compound; symmetry; theory; remark; enthalpy of mixing ΔH_mix from the Pm end members Hf2SSe2Te and Ti2SSe2Te [meV/atom]
HfTiSSe2Te; Pm; vdW-DF-C09; doubtful: it includes the strain energy of another functional's geometry; 2.137